Simulation summary

Formula  Case  Method  Remark  Diffusion barrier (highest point on the lowest-barrier path through the glass, relative to the lowest-energy site) [eV]
amorphous GeS2  one Ne atom, at one cell's bottleneck, in a ring of 9 Ge and 8 S atoms, centred 2.4 Å from the nearest atom of the undisturbed glass, closest contact Ne to S 2.84 Å  rev-vdW-DF2 on r2SCAN+rVV10 geometries  not checked against measurements; a learned potential made the glass; a lower site may be missing; the top is approximate, as no saddle converged  0.41